At the HSE06 level, In3CuSb2Te2 (space group P-4m2, tetragonal) (-1% uniaxial strain along [100]) shows a calculated minimum direct band gap of 0.522 eV.